Computed values

| compound | symmetry | case | method | remark | result |
|---|---|---|---|---|---|
| bixbyite In2O3 | Ia-3 | Ge_In–Si_In pair, charge state +2, at the In site coordinated by 6 O at 2.13–2.23 Å | r²SCAN | - | avg. Bader charge (2 In sites, 4.2 Å from defect center) 1.92 e; net atomic charge from Bader analysis for one O atom 4.2 Å from the center of the defect -1.27 e; net atomic charge from Bader analysis for one In atom 4.5 Å from the center of the defect 1.94 e; net atomic charge from Bader analysis for one In atom 5.2 Å from the center of the defect 1.95 e |
| OH-terminated α-cristobalite SiO2(101) bearing 4.9 single Si–OH groups per square nanometer | - | In atom (bonded to 3 C, and to O of the surface) of intact adsorbed InEt3, surface concentration Γ = 0.61 nm⁻² | r2SCAN on r2SCAN+rVV10 geometries | - | ground-state partial charge on In from Bader analysis 1.22 e; QTAIM charge of In in the presence of the core hole, including the hole's charge 1.57 e; number of electrons gained by the adsorbate on core-hole formation from Bader analysis, which overestimates the charge transfer 0.08 |
| amorphous Ta2N with one added In atom | - | seeded in the largest open-volume sites and relaxed, site-averaged | r²SCAN | a learned potential made the glass | Bader charge of In at the saddle point of the lowest-barrier hop -0.47 e; In Bader volume in the transition state for the lowest-barrier migration hop 20.7 Å3; In magnetic moment at the saddle point of the easiest hop 0.0 μB; nearest-neighbour distance of In at the saddle point of the lowest-barrier hop 2.62 angstrom |
| Si | Fd-3m | substitutional In solute on the Si site at a coherent (111) twin boundary, charge state -1 | r2SCAN (VASP) | - | Q_Bader(In), site nearest the fault plane 0.2 e; minimum In–Si separation for the site nearest the fault plane 2.515 angstrom; distance of the In atom from its nominal position when occupying the site nearest the fault plane 0.01 angstrom; net atomic charge of In from Bader analysis, far from the fault 0.2 e; distance from In to its nearest Si neighbor in the bulk-like region far from the fault 2.511 angstrom; off-center displacement of In far from the fault 0.00 angstrom |
| zinc-blende InP | F-43m | Ge on P's site, charge -1 | r²SCAN | - | avg. Bader charge (4 In sites, 2.6 Å from defect center) 0.69 e; avg. Bader charge (12 P sites, 4.2 Å from defect center) -0.84 e |
| InGaZnO4 (amorphous, bare surface) | - | surface In atom (bonded to 4 O, and to N of the adsorbate; 1.0 Å below the adsorbate-free surface's top heavy atom) beside intact adsorbed In(NMe2)3, surface concentration Γ = 0.86 nm⁻² | r2SCAN on r2SCAN+rVV10 geometries | one small patch, and a learned potential made the glass | ground-state partial charge on In from Bader analysis 1.83 e; QTAIM charge of In in the presence of the core hole, including the hole's charge 2.24 e |
| Au | Fm-3m | cleavage along a (111) plane doped with In at Au sites, In in the uncleaved crystal, In areal density 3.39 nm⁻², i.e. 1 per 4 primitive 2D cells, uncharged cell, interlayer spacing 2.38 Å at the cut | r²SCAN | - | Bader charge on In 0.94 e; closest In-Au contact 2.917 angstrom; sheet-normal dilatation 0.10 angstrom |
| In adatom on a free-standing 1T-HfSe2 monolayer containing a single top-layer Se vacancy | - | adsorbed from above | r2SCAN+rVV10 | - | Bader charge on the In atom 0.26 e; shortest indium–hafnium distance 3.36 angstrom |
| Re | P63/mmc | In solute atom at an Re lattice site near the I2 SF on (0001) | r²SCAN | - | Q_Bader(In), site nearest the fault plane 0.42 e; shortest interatomic distance from In at the site adjacent to the fault plane (closest site) 2.84 angstrom; net atomic charge of In from Bader analysis, far from the fault 0.32 e; In nearest-neighbour distance far from the fault plane 2.805 angstrom; relaxation volume at a bulk-like site far from the fault plane 4.1 Å3 |
| amorphous Si2N2O with one added In atom | - | q = +1, mean over supercells | r²SCAN | a learned potential made the glass | atoms-in-molecules charge of In in the pre-migration state 0.85 e; initial-state total magnetic moment for migration 0 μB; shortest interatomic distance to In in the initial state of migration 2.49 angstrom; E_strain(IS) of the amorphous host, migration 0.27 eV |
| an extra In atom in hydrogenated amorphous carbon (a-C:H) with 36% H | - | charge +1, mean over cells' lowest sites | r²SCAN | the glass is a bond-switching model | Bader charge on the In atom 0.72 e; net spin magnetization 0 μB |
| amorphous Al2O3 with one added In atom | - | net charge +2, mean of per-cell minimum-energy sites | r²SCAN | a learned potential made the glass | Bader charge on the In atom 1.38 e; net spin magnetization 1 μB |
| one In atom on free-standing monolayer 1T-PtSe2 with one Pt vacancy | - | where it lands from below | r2SCAN+rVV10 | - | Bader charge on the In atom 0.57 e; Hirshfeld spin moment of In 0.02 μB; net spin magnetization 1 μB; shortest indium–platinum distance 2.91 angstrom |
| free-standing monolayer 1H-MoS2 with one Re_Mo substitutional defect and one adsorbed In atom | - | at its adsorption site | r2SCAN+rVV10 | - | Bader charge on the In atom 0.71 e; Hirshfeld spin moment of In 0.00 μB; net spin magnetization 0 μB; shortest indium–sulfur distance 2.85 angstrom |
| extra indium atom in sp² amorphous BN | - | net charge +2, mean of per-cell minimum-energy sites | r²SCAN | the glass is a bond-switching model; charge or spin leaves the guest in some cells | Bader charge on the In atom 1.04 e; net spin magnetization 1 μB |
| CuAu-I ordered In0.5Ga0.5As | - | Zr_Ga, In and Ga in alternate (001) planes (the real alloy is mostly random), charge +1, atom: In with 4 As at 2.62 to 2.65 Å, 4.2 Å from the defect | r²SCAN | - | ground-state q_Bader(In) 0.71 e; change in In Bader charge relative to the perfect crystal 0.00 e |
| one In atom on freestanding graphene with a single C vacancy surrounded by 3 substitutional N atoms in place of its rim atoms | - | at its adsorption site | r2SCAN+rVV10 | - | Bader charge on the In atom 0.71 e; Hirshfeld spin moment of In 0.00 μB; net spin magnetization 0 μB; shortest indium–nitrogen distance 2.34 angstrom |
| one In atom on a free-standing octahedral (1T) TiS2 monolayer missing one S atom from the upper face and a nearest S atom from the lower face | - | at its adsorption site | r2SCAN+rVV10 | - | Bader charge on the In atom 0.71 e; shortest indium–sulfur distance 2.85 angstrom; shortest indium–titanium distance 3.48 angstrom |
| an extra In atom in amorphous SiO2 | - | charge +1, mean over cells | r²SCAN | a learned potential made the glass | atoms-in-molecules charge of In in the pre-migration state 0.92 e; initial-state total magnetic moment for migration 0 μB; shortest interatomic distance to In in the initial state of migration 2.76 angstrom; E_strain(IS) of the amorphous host, migration 0.25 eV |
| Al | Fm-3m | substitutional In solute on the Al site at a coherent (111) twin boundary | r2SCAN (VASP) | - | Q_Bader(In), site nearest the fault plane -0.8 e; minimum In–Al separation for the site nearest the fault plane 2.885 angstrom; distance of the In atom from its nominal position when occupying the site nearest the fault plane 0.00 angstrom; net atomic charge of In from Bader analysis, far from the fault -0.8 e; distance from In to its nearest Al neighbor in the bulk-like region far from the fault 2.884 angstrom; off-center displacement of In far from the fault 0.00 angstrom |
| CdS | P63mc | In on Cd's site at the I2 stacking fault on (0001), charge +1 | r²SCAN | - | Q_Bader(In), site nearest the fault plane 1.36 e; shortest interatomic distance from In at the site adjacent to the fault plane (closest site) 2.492 angstrom; net atomic charge of In from Bader analysis, far from the fault 1.37 e; In nearest-neighbour distance far from the fault plane 2.49 angstrom |
| Al2O3 (amorphous, 7.2 surface OH per nm²) | - | In atom (bonded to 3 C, and to O of the surface) of intact adsorbed InMe3, surface concentration Γ = 0.90 nm⁻² | r2SCAN on r2SCAN+rVV10 geometries | one small patch, and a learned potential made the glass; the surface is metastable, as it has a lower form; at best metastable, as a reacted form is lower; a bond of the surface opens | ground-state partial charge on In from Bader analysis 1.30 e; QTAIM charge of In in the presence of the core hole, including the hole's charge 1.67 e; number of electrons gained by the adsorbate on core-hole formation from Bader analysis, which overestimates the charge transfer 0.12 |
| one In atom on a free-standing octahedral (1T) SnS2 monolayer missing one S atom from the upper face and a nearest S atom from the lower face | - | at its adsorption site | r2SCAN+rVV10 | - | Bader charge on the In atom 0.65 e; Hirshfeld spin moment of In 0.03 μB; net spin magnetization 1 μB; shortest indium–sulfur distance 2.82 angstrom |
| an extra In atom in organosilicate glass (SiCOH) with one methyl group to three Si | - | charge +1, mean over cells' lowest sites | r²SCAN | the glass is a bond-switching model | Bader charge on the In atom 0.90 e; net spin magnetization 0 μB |